First-principles data

According to GGA-PBEsol, Cl substituting for F (site 1 of 2) in WHg2TlF6 (Immm) (1 in 18) has a density of states within about 0.4 eV of the Fermi energy of 0.791 states/eV per atom. At the HSEsol level, hexagonal YRh3Cu2 (P6/mmm, #191) shows a density of states within about 0.4 eV of the Fermi energy of 0.648 states/eV per atom. According to GGA-PBEsol, neutral Cr_Ti (site 2 of 2) in monoclinic Ti4VCrN6 (C2/m, #12) (24-site supercell) (remark: doubtful) has a density of states within about 0.4 eV of the Fermi energy of 0.499 states/eV per atom, a spin polarization near the Fermi level of -3.73 %, a total spin magnetic moment of the cell of 3.86 μ_B and a maximum site-projected spin moment of 1.823 μ_B. At the r2SCAN+SOC level, neutral B_i in rhombohedral Ta3W2Mo3 (R-3m, #166) (32-atom cell, μi = μi(pure element)) (remark: doubtful: it includes the strain energy of another functional's geometry) shows an E_form of 1.2 eV.